First-principles data

- AgBi3O4Cl2 (Amm2): r2SCAN enthalpy of formation -1.21 eV per atom